Task: estimate the LDA result for Mg6Si2N [Fm-3m].
Answer: D(E) averaged from about 0.4 eV below to about 0.4 eV above E_F 0.350 states/eV per atom

Q: What does r2SCAN give for a Mg₃Y₃CuSi₂(101̄0) slab [P6̄2m] (12.4 Å thick film)?
A: The E_surf is 1.4 J/m2.